Compound, Case, Method, Remark, Log10 of the uptake rate on W(110) over that on SiO2 (150 °C), Log10 of the uptake rate on W(110) over that on SiO2 (250 °C), Log10 of the uptake rate on W(110) over that on SiO2 (350 °C)
bare W(110) versus amorphous SiO2 with 4.1 OH per nm², "initial uptake of HfCl4 after the inhibitor N,N-dimethylaniline (100 Pa; a layer with a one-molecule gap in each cell wherever it stays), precursor at 10 Pa", transition-state theory on optB88-vdW//r2SCAN+rVV10 (no better than guessing on published processes), "r2SCAN+rVV10 missed its lab check on sticking probabilities; first steps on ideal surfaces, not a film's selectivity; one patch of a glass that a learned potential made; the slab has a lower form; this approach missed its lab check on selectivity; uptake on W(110) may be too high", 0.0, 0.0, 0.1